hexagonal GaInPd₂Ti₂ (P-6m2) was studied in PBEsol, where its formation enthalpy equals -0.56 eV/atom. Within PET-OMAD-S (machine-learned potential), RbTaSCl4 (C2) is found to have a formation enthalpy of -1.49 eV/atom. monoclinic Nb₂LuYO₈ (C2) was studied in SCAN+rVV10, where its formation enthalpy equals -3.57 eV/atom. Within HSE06, tetragonal Al₇NP₆ (I-4m2) is found to have a formation enthalpy of -0.72 eV/atom. δ-Pd2Al3 (P-3m1) was studied in r2SCAN, where its formation enthalpy equals -0.81 eV/atom. Within r2SCAN, hexagonal Ga₃NiRu₂Zr₃ (P-62m) is found to have a formation enthalpy of -0.67 eV/atom. Within LDA, orthorhombic Cu₅Mn (Cmmm) (remark: doubtful: it includes the strain energy of another functional's geometry) is found to have a formation enthalpy of 0.18 eV/atom. Within LDA, tetragonal AgCsPo (P4/nmm) is found to have a formation enthalpy of -0.49 eV/atom. cubic Pd₇Ca (Fm-3m) was studied in r2SCAN+D3(BJ)-ATM+SOC, where its formation enthalpy equals -0.29 eV/atom. MgCd3Te3S (Cm) was studied in PBEsol, where its formation enthalpy equals -0.56 eV/atom. tetragonal Os₂YP₂ (I4/mmm) was studied in SG4, where its formation enthalpy equals -0.84 eV/atom. Within HSE06, Sc3GaO (Pm-3m) (remark: doubtful: it includes the strain energy of another functional's geometry) is found to have a formation enthalpy of -1.57 eV/atom. Within PET-MAD-S 1.6 (machine-learned potential), rhombohedral ZnMg₄Se₅ (R3m) is found to have a formation enthalpy of -1.34 eV/atom. Within HSE06, triclinic SrBaN₂Cl (P-1) is found to have a formation enthalpy of -1.18 eV/atom. Within LDA, hexagonal Mo₃As₂P (P-62c) is found to have a formation enthalpy of -0.42 eV/atom. Within HSE06, Cd2HfZn3 (P4/mmm) is found to have a formation enthalpy of -0.03 eV/atom. Within optPBE-vdW, tetragonal GaMg₂AuO₄ (I-42m) is found to have a formation enthalpy of -1.97 eV/atom. tetragonal AgMgRbTe₂ (I-4m2) was studied in LDA, where its formation enthalpy equals -0.77 eV/atom. Within r2SCAN, tetragonal In₄AsPBi₂ (I-4) is found to have a formation enthalpy of -0.20 eV/atom. Within PBEsol, orthorhombic AlInBa₂O₅ (Imma) is found to have a formation enthalpy of -2.60 eV/atom. rhombohedral AlIrF₆ (R-3) was studied in vdW-DF2, where its formation enthalpy equals -2.74 eV/atom. triclinic PCl₂Br (P1) was studied in rVV10, where its formation enthalpy equals -0.76 eV/atom. tetragonal CuRh₃ (P4/mmm) was studied in MACE-MPA-0 (machine-learned potential), where its formation enthalpy equals 0.04 eV/atom. Within SOGGA, Ba3Mg2As4 (C2/m) is found to have a formation enthalpy of -0.97 eV/atom. Within MACE-MPA-0+D3(BJ) (machine-learned potential), monoclinic SbGaTe₃ (P2₁/m) is found to have a formation enthalpy of -0.13 eV/atom. tetragonal Pt₂CoSc₃ (P4/mmm) was studied in SevenNet-0 (machine-learned potential), where its formation enthalpy equals -0.98 eV/atom. trigonal SnNaP (P3m1) was studied in LAK, where its formation enthalpy equals -0.35 eV/atom. Within SCAN, monoclinic ScYC (P2/m) (remark: doubtful: it includes the strain energy of another functional's geometry) is found to have a formation enthalpy of -0.51 eV/atom. Sn4PbGeS2Te4 (Cm) was studied in r2SCAN, where its formation enthalpy equals -0.30 eV/atom. Within LAK, tetragonal Ru₂HfSb₂ (I4/mmm) (remark: doubtful: it includes the strain energy of another functional's geometry) is found to have a formation enthalpy of 0.10 eV/atom. cubic Ir₂Si (Fm-3m) was studied in RPA@r2SCAN, where its formation enthalpy equals -0.39 eV/atom. rhombohedral SnMgAsSb (R3m) was studied in SevenNet-l3i5 (machine-learned potential), where its formation enthalpy equals -0.22 eV/atom.